{"compound": "a-InGaO (In:Ga = 2:1)", "system": "Ga atom (bonded to 4 O; 3.86 Å from the defect) at an O vacancy (charge 0; the missing O was bonded to 2 In and 2 Ga; nearest metals In at 1.8 Å, Ga at 1.8 Å, In at 2.1 Å, Ga at 2.3 Å and Ga at 3.7 Å)", "method": "r2SCAN", "remark": "such values missed their lab check; a learned potential made the glass", "quadrupole coupling C_Q of ⁷¹Ga [MHz]": 15.8, "field-gradient asymmetry η": 0.16}
{"compound": "amorphous oxide with a metal composition of In:Ga:Zn = 1:4:1", "system": "Ga atom (bonded to 4 O; 3.80 Å from the defect) at an O vacancy holding one H (charge -1; as H on metal; the missing O was bonded to 1 In, 1 Ga and 1 Zn; nearest metals Ga at 1.7 Å, In at 2.0 Å, Zn at 2.2 Å, Ga at 3.2 Å and Ga at 3.7 Å)", "method": "HSE06 on r2SCAN geometries", "remark": "such values missed their lab check; a learned potential made the glass; metals trap two of the electrons, and in HSE06 such forms are almost never as stable as charge +1", "quadrupole coupling C_Q of ⁷¹Ga [MHz]": 14.7}
{"compound": "amorphous In-Ga oxide (In:Ga = 1:2)", "system": "Ga atom (bonded to 4 O at 1.81 to 1.90 Å), defect-free, quenched sample 3", "method": "r2SCAN", "remark": "such values missed their lab check; a learned potential made the glass", "quadrupole coupling C_Q of ⁷¹Ga [MHz]": 21.1, "field-gradient asymmetry η": 0.35}
{"compound": "a-InGaO (In:Ga = 3:1)", "system": "Ga atom (bonded to 4 O; 3.24 Å from the defect) at interstitial H (charge -1; as H on metal; nearest metals Ga at 1.6 Å, Ga at 2.9 Å, In at 2.9 Å, In at 3.0 Å and Ga at 3.2 Å)", "method": "r2SCAN", "remark": "such values missed their lab check; a learned potential made the glass; usually not the lowest form at this charge", "quadrupole coupling C_Q of ⁷¹Ga [MHz]": 11.7, "field-gradient asymmetry η": 0.65}
{"compound": "amorphous Ga-Zn oxide (Ga:Zn = 2:1)", "system": "Ga atom (bonded to 4 O; 3.99 Å from the defect) at an O vacancy holding two H (charge 0; as two H on metals; the missing O was bonded to 2 Ga and 2 Zn; nearest metals Zn at 1.7 Å, Ga at 2.0 Å, Ga at 2.2 Å, Zn at 2.4 Å and Zn at 3.5 Å)", "method": "r2SCAN", "remark": "such values missed their lab check; a learned potential made the glass", "quadrupole coupling C_Q of ⁷¹Ga [MHz]": -12.6, "field-gradient asymmetry η": 0.83}
{"compound": "amorphous oxide with a metal composition of In:Ga:Zn = 1:3:2", "system": "Ga atom (with a share of the trapped electrons; neighbours O at 1.88, 1.91, 2.03 and 2.16 Å; nearest metal Ga at 2.44 Å; 1.58 Å from the defect) at an O vacancy (charge 0; the missing O was bonded to 1 In and 2 Ga; nearest metals Ga at 1.6 Å, Ga at 1.8 Å, In at 2.5 Å, Ga at 3.0 Å and Zn at 3.2 Å)", "method": "LAK on r2SCAN geometries", "remark": "such values missed their lab check; a learned potential made the glass", "quadrupole coupling C_Q of ⁷¹Ga [MHz]": -16.0, "field-gradient asymmetry η": 0.53}
{"compound": "amorphous Ga2O3", "system": "Ga atom (with a share of the trapped electrons; neighbours O at 1.95, 1.97 and 1.98 Å; nearest metal Ga at 2.47 Å; 2.58 Å from the defect) at interstitial H (charge -1; as a hydroxyl; nearest metals Ga at 2.4 Å, Ga at 2.4 Å, Ga at 2.6 Å, Ga at 2.6 Å and Ga at 2.6 Å)", "method": "r2SCAN", "remark": "such values missed their lab check; a learned potential made the glass; metals trap two of the electrons; includes a lasting rearrangement of the glass", "quadrupole coupling C_Q of ⁷¹Ga [MHz]": -23.5, "field-gradient asymmetry η": 0.44}
{"compound": "amorphous In-Ga oxide (In:Ga = 1:5)", "system": "Ga atom (bonded to 4 O; to 5 O without the defect; 2.05 Å from the defect) at an O vacancy (charge +2; the missing O was bonded to 1 In and 2 Ga; nearest metals Ga at 2.1 Å, Ga at 2.4 Å, In at 2.5 Å, Ga at 3.6 Å and Ga at 3.6 Å)", "method": "LAK on r2SCAN geometries", "remark": "such values missed their lab check; a learned potential made the glass; includes a lasting rearrangement of the glass", "quadrupole coupling C_Q of ⁷¹Ga [MHz]": -8.7}